Zn3Mg3Ca8 [Amm2, no. 38] | DFT (PBEsol) | D(E) averaged from about 0.4 eV below to about 0.4 eV above E_F 0.750 states/eV per atom | mixing energy relative to Ca4Mg3 and Ca4Zn3 in the I4/mmm structure -5.554 meV per atom
Cd3MgSSe3 (0 1 0) [Cm, no. 8], 8.5-Å-thick slab | DFT (PBEsol) | γ_surf 0.35 J m-2
NiRuY2 [P4/mmm, no. 123] | DFT (PBEsol) | bulk modulus B 108 GPa
Tl2Co3O8 [C2/m, no. 12] | OFR2 (remark: doubtful: it includes the strain energy of another functional's geometry) | ΔE_f -1.10 eV atom⁻¹
Zn8CS7 [Cm, no. 8], two dopants in close proximity | CHGNet 0.3.0 (machine-learned potential) | pair binding energy (negative = bound) 0.189 eV
ZrSOI2 [P-1] | SevenNet-l3i5+D3(BJ) (machine-learned potential) | ΔE_f -1.36 eV atom⁻¹
Al4Pt3TiY2 [P-4m2, no. 115], neutral Al vacancy (site 3 of 3), 30-atom cell, chemical potentials of the pure elements | DFT (PBEsol) | defect formation enthalpy ΔH_f 0.97 eV
ZnAg14Au [Amm2, no. 38], neutral Au on the Ag site (site 6 of 7), 32-atom cell, chemical potentials of the pure elements | SOGGA (remark: doubtful: it includes the strain energy of another functional's geometry) | defect formation enthalpy ΔH_f -0.17 eV